formula & case & theory & remark & log10 of the surface reaction rate constant relative to the adsorbed state, k in s⁻¹, T = 250 °C \\
\hline
dried amorphous SiO2, with strained, exposed Si and 1.4 free OH per nm² & reaction [C4H9S]* + HfCl4 → Cl* + [C4H9S]HfCl3 at a full inhibitor layer of butanethiol (bound by BuSH → C4H9S* + H*; 0.7 per nm²), 1.45 nm² cell, gas at 10 Pa & transition-state theory on HSE06-D3(BJ)//r2SCAN+rVV10 & not checked against measurements; one patch of a glass that a learned potential made; the slab has a lower form; with estimated vibrations & -2.5 \\